1. AgGaTeSe [Cc], F at the Te position: r2SCAN+rVV10 with HSE06 band edges zero-phonon line for electron capture in charge state 0 0.78 eV, relaxation energy for electron capture in charge state 0 0.98 eV, ⟨ħω⟩ (e⁻ capture, initial q = 0) 14 meV, classical energy barrier to non-radiative electron capture by the defect in charge state 0 0.01 eV
2. BaBiO(BO₃) [Pnma], (100) surface, top layer BiO₃B, then O: r2SCAN specific surface energy 0.42 J m⁻²
3. MoS0.486Se1.514 [R3m], random alloy: r2SCAN+rVV10 mixing enthalpy ΔH_mix 1.3 meV per atom, mixing enthalpy interaction parameter 0.011 eV per shared site, crystal density 6.38 g/cm³, volume expansion relative to Vegard's rule 0.4 %
4. gallium mononitride (GaN), complex formed by S at the N position and a N interstitial: r2SCAN (remark: S_N–N_i(+4) has rearranged away from the named sites; S_N–N_i(+4) may not be converged) metastable trap level Et − Ev (4+/3+) -0.16 eV
5. LiSbAt₄ [C2/m]: r2SCAN+rVV10 E_f -0.53 eV/atom
6. Ca₂CuFeO₃S [P4/nmm], (001) surface, top layer a half layer of Cu, then S: r2SCAN sphere-integrated magnetisation of the outermost iron atoms 3.59 Bohr magnetons
7. Heusler ScPd₂Sn [Fm-3m], (111) surface, top layer Sc, then Pd and, on the other side, top layer Pd, then Sn: r2SCAN mean specific surface energy 1.42 J m⁻², average isotropic surface stress (positive = tensile) 1.5 N/m
8. Cu2CdGeSe2S2 [C2], Se vacancy, in the growth that favours it most: r2SCAN with HSE06 band edges (remark: further charges may be stable) energy of formation for net charge 0 with the electron chemical potential at the VBM 1.51 eV
9. Zr₂Ni₂InSb [I-42d], (101) surface, top layer Ni, then ZrSb, from the bulk band edges: r2SCAN E_vac − E_VBM 4.25 eV
10. SmAgAs₂ [P4/nmm]: r2SCAN Ag–As nearest-neighbor distance 2.76 Å, first-neighbor distance r(As–As) 2.83 Å, Sm–As nearest-neighbor distance 3.00 Å
11. TiRuP [P-62m]: r2SCAN V/N 13.7 Å^3/atom
12. C2H7GdO8S [P-1], (01-1) surface, ending in O over H: r2SCAN+rVV10 calculated band gap energy at the crystal face 4.75 eV